Compound; Symmetry; System; Functional; Remark; Surface energy γ [J m-2]
TiNbMo2N4; P-6m2; (11-20) surface, 4.3 Å film; GGA-PBEsol; -; 2.9
CaCuMg; P2_1/c, no. 14; (0 1 0)-oriented surface, thickness t = 8.5 Å; DFT-LDA; doubtful: it includes the strain energy of another functional's geometry; 0.8
ordered W0.1Mo0.9; P4/mmm, no. 123; (1 0 1)-oriented surface, thickness t = 9.2 Å; HSE; doubtful: it includes the strain energy of another functional's geometry; 3.7
PtRu; R-3m, no. 166; (11-20)-oriented surface, thickness t = 6.8 Å; DFT-LDA; doubtful: it includes the strain energy of another functional's geometry; 2.9